DFT results

Compound; Space group; System; Functional; Remark; Result
Co₂F₆Pb; No. 162; neutral interstitial Pb, 27-atom supercell; MVS; -; "computed width of the largest electronic gap close to E_F 0.764 eV; computed energy separation between the highest filled and lowest empty states 0.083 eV"
AuN₂Te; No. 2; -; r2SCAN+D3(BJ); doubtful; hole effective mass m_h* harmonically averaged over directions 1.885 m_e
AuNaSe₂; No. 14; (010) slab, 12.5 Å thick; vdW-DF-cx; -; ionisation energy 4.8 eV
Cl₆NbRb; No. 166; (112̄0) slab, 14.4 Å thick; OFR2; -; ionisation energy 7.3 eV